[r²SCAN+D3(BJ)] LiBiSCl₂ (Cmcm, no. 63) (remark: doubtful): harmonic mean of the directional hole effective masses = 1.153 m0
[r²SCAN+rVV10] ordered BaZr₀.₅Ti₀.₅O₃ (P4/mmm, no. 123) (remark: doubtful): harmonic mean of the directional hole effective masses = 1.286 m0
[SCAN] ordered Hf₀.₂₅Zr₀.₇₅O₂ (P2, no. 3): harmonic mean of the directional hole effective masses = 2.173 m0
[rev-vdW-DF2] Sr2AlBiO6 (Fm-3m) (remark: doubtful): harmonic mean of the directional hole effective masses = 0.981 m0
[GLLB-SC] ordered W₀.₅Mo₀.₅Se₂, 2D sheet, strained +2% along both in-plane axes: harmonic mean of the directional hole effective masses = 0.466 m0
[DFT-r2SCAN] CsYHgSe₃ (Cmcm, no. 63), biaxially strained by +2% in the (001) plane, cell otherwise fixed: harmonic mean of the directional hole effective masses = 0.509 m0, strain energy = 4.288 meV per atom, average in-plane stress (tensile positive) = 1.077 GPa
[DFT-PBEsol] ordered Mg₀.₇₅Zn₀.₂₅SiN₂ (P1, no. 1): harmonic mean of the directional hole effective masses = 1.206 m0
[DFT-PBE] ScAl₂N₃ (Cm, no. 8) (remark: doubtful): harmonic mean of the directional hole effective masses = 3.175 m0
[LAK] MoCrO6 (Amm2), -0.75% biaxial strain in the (001) plane: harmonic mean of the directional hole effective masses = 1.523 m0
[WC] GaAlO3 (R3m): harmonic mean of the directional hole effective masses = 0.767 m0
[DFT-PBEsol] NaBiHf₂O₆ (P4/mmm, no. 123) (remark: doubtful): harmonic mean of the directional hole effective masses = 1.622 m0
[DFT (LDA)] ordered GeS₀.₂₅Se₀.₇₅ (Pm, no. 6), under an applied pressure of 4 GPa (remark: doubtful: the gap is so narrow that the bands may be inverted): harmonic mean of the directional hole effective masses = 0.378 m0